{"formula": "tantalum at the Σ3 (110) twist boundary in body-centered cubic molybdenum", "case": "substituting on the most compressed Mo site, one solute atom per 0.84 nm²", "xc": "r²SCAN", "remark": "this method missed its lab check", "solute segregation energy, referenced to a substitutional site in bulk Mo (negative values favour segregation) [eV]": 0.06}
{"formula": "rhombohedral lanthanum aluminium oxide", "sg": "No. 167", "case": "Co dopant on an Al site (Co_Al), net spin 2 μB at charge 0 and 3 μB at charge -1, in a metastable form at charge 0", "xc": "r²SCAN", "remark": "a lower electronic state was found; such values missed their lab check", "relaxation energy in charge state 0, from the equilibrium geometry of charge state -1 [eV]": 1.00, "S (q = 0, from the q = -1 geometry)": 18, "energy of the effective phonon mode at charge 0, 1D configuration coordinate for the 0/-1 transition [meV]": 49, "relaxation energy in charge state -1, from the equilibrium geometry of charge state 0 [eV]": 1.07, "S (q = -1, from the q = 0 geometry)": 19, "energy of the effective phonon mode at charge -1, 1D configuration coordinate for the 0/-1 transition [meV]": 49}
{"formula": "wurtzite aluminium nitride", "case": "missing Al atom adjacent to a Ge dopant on an Al site (v_Al–Ge_Al), charge +1, spin 3/2, about Cs symmetry, nucleus: Al with 4 N at 1.87 to 1.90 Å, 4.61 Å from the atom with the most spin", "xc": "r2SCAN on HSE06 geometries", "e²qQ/h of ²⁷Al [MHz]": 4.30, "atomic spin population (Voronoi partitioning) [electrons]": -0.004}
{"formula": "additional molybdenum atom in the amorphous SrTiO3 matrix", "case": "mean over cells' lowest sites", "xc": "HSE06 on r2SCAN geometries", "remark": "not checked against measurements; a learned potential made the glass; charge or spin leaves the guest in some cells", "(+3/+2) defect level above the top of the valence band [eV]": 3.57, "(+2/+1) defect level above the top of the valence band [eV]": 3.65}
{"formula": "amorphous HfO2 with 6.7 OH groups/nm²", "case": "Cl atom (in Cl3Zr; bonded to Zr, and to Hf of the surface) of the adsorbed product of the step O-H* + ZrCl4 → O-ZrCl3* + HCl, coverage 0.84 per nm²", "xc": "HSE06 ΔSCF on r2SCAN+rVV10 geometries", "remark": "its lab check passed, but had no case like this; one small patch, and a learned potential made the glass; the product may have lower forms", "Cl 2p3/2 core-level binding energy (CLBE, from the surface's pre-adsorption vacuum level, aligned to one measured peak) [eV]": 203.20}
{"formula": "reconstructed amorphous Si3N4 with NH2 and NH, plus 0.9 HF per nm²", "case": "recoil ejection of SiF from the surface, kick along the outward normal to the group SiF as a whole, which has 3 Si-N bonds to the surface and whose Si lies 2.60 Å below the highest atom, 1.16 nm² cell at 0 K, one trajectory after a recoil of 17.08 eV", "xc": "r2SCAN molecular dynamics", "remark": "a learned potential made the glass", "angle of its flight from the normal (as the fragment of 1 Si, 1 F, 2 N and 2 H comes clear) [degrees]": 38, "kinetic energy of its lateral motion (as the fragment of 1 Si, 1 F, 2 N and 2 H comes clear) [eV]": 0.92, "kinetic energy of its rotation and vibration (as the fragment of 1 Si, 1 F, 2 N and 2 H comes clear) [eV]": 1.34, "kinetic energy of the slab (as the fragment of 1 Si, 1 F, 2 N and 2 H comes clear) [eV]": 1.42, "largest displacement in the slab (as the fragment of 1 Si, 1 F, 2 N and 2 H comes clear) [Å]": 1.26}
{"formula": "B1-phase GaN with Fe occupying 4.17% of cation sites", "case": "stress-free, one quasi-random Ga46Fe2N48 cell", "xc": "DFT-LDA", "remark": "not checked against measurements", "lattice constant a [angstrom]": 4.184}
{"formula": "4H-carborundum", "case": "S dopant on a C site adjacent to a Mg dopant on a Si site (S_C–Mg_Si), 4H polytype, charge 0, on the Si site with 4 C at 1.88 to 1.89 Å and the C site with 4 Si at 1.89 Å, atom: C with 3 Si at 1.81 to 1.83 Å and 1 Mg at 2.03 Å, 2.0 Å from the defect", "xc": "HSE06 ΔSCF on r2SCAN geometries", "remark": "such values missed their lab check", "C 1s XPS chemical shift vs. the equivalent site in the defect-free crystal [eV]": -1.31, "C 1s XPS chemical shift vs. the mean of all carbon sites in the defect-free crystal [eV]": -1.34}